the study of doping limits (r2SCAN, against HSE06's band edges) run on triclinic CaGe₂O₅ finished: p-type doping limit above the VBM = 1.13 eV, n-type Fermi-level pinning position below the conduction band edge = 0.19 eV
the study of doping limits (r2SCAN, against HSE06's band edges) run on delafossite CuLaO₂ in R3̄m finished: p-type doping limit above the VBM = 0.48 eV
the study of doping limits (r2SCAN, against HSE06's band edges) run on tetragonal ordered Mg₀.₈Zn₀.₂O in I4/m finished: p-type doping limit above the VBM = 0.24 eV, n-type Fermi-level pinning position below the conduction band edge = 1.26 eV, lower of the n-type and p-type doping limits = 0.24 eV
the study of doping limits (r2SCAN, against HSE06's band edges) run on monoclinic aluminum tantalate (AlTaO₄) in C2/m finished: p-type doping limit above the VBM = 1.85 eV, n-type Fermi-level pinning position below the conduction band edge = 0.14 eV
the study of doping limits (r2SCAN, against HSE06's band edges) run on chalcopyrite AgInS2 in I-42d finished: p-type doping limit above the VBM = 0.08 eV, n-type Fermi-level pinning position below the conduction band edge = -0.181 eV
the study of doping limits (r2SCAN, against HSE06's band edges) run on monoclinic TaTiSbO₆ in Cc finished: p-type doping limit above the VBM = 2.02 eV, n-type Fermi-level pinning position below the conduction band edge = 1.12 eV
the study of doping limits (r2SCAN, against HSE06's band edges) run on orthorhombic zinc germanium nitride finished: p-type doping limit above the VBM = 1.23 eV, n-type Fermi-level pinning position below the conduction band edge = -0.02 eV
the study of doping limits (r2SCAN, against HSE06's band edges) run on orthorhombic calcium stannate (CaSnO₃) in Pnma finished: p-type doping limit above the VBM = 1.47 eV, n-type Fermi-level pinning position below the conduction band edge = -0.32 eV
the study of doping limits (r2SCAN, against HSE06's band edges) run on cubic InY₃O₆ in Ia3̄ finished: p-type doping limit above the VBM = 0.79 eV, n-type Fermi-level pinning position below the conduction band edge = 0.02 eV
the study of doping limits (r2SCAN, against HSE06's band edges) run on w-aluminum nitride finished: p-type doping limit above the VBM = 0.23 eV, n-type Fermi-level pinning position below the conduction band edge = -0.21 eV, lower of the n-type and p-type doping limits = -0.21 eV
the study of doping limits (r2SCAN+rVV10, against HSE06's band edges) run on Ba2La2Se5 in Cmcm finished: p-type doping limit above the VBM = 1.11 eV, n-type Fermi-level pinning position below the conduction band edge = -0.64 eV, larger of the n-type and p-type doping limits = 1.11 eV
the study of doping limits (r2SCAN, against HSE06's band edges) run on ThONH in P21/m finished: p-type doping limit above the VBM = 1.88 eV
the study of doping limits (r2SCAN, against HSE06's band edges) run on monoclinic SnSiO₃ in P2/c finished: p-type doping limit above the VBM = 0.67 eV
the study of doping limits (r2SCAN, against HSE06's band edges) run on MgHgTe2 in R3m finished: p-type doping limit above the VBM = 0.02 eV
the study of doping limits (r2SCAN, against HSE06's band edges) run on GaSiO3 in I41/a finished: p-type doping limit above the VBM = 2.59 eV, n-type Fermi-level pinning position below the conduction band edge = 1.70 eV
the study of doping limits (r2SCAN+rVV10, against HSE06's band edges) run on AgCuCdSiTe4 in I-4 finished: p-type doping limit above the VBM = -0.01 eV, n-type Fermi-level pinning position below the conduction band edge = 1.127 eV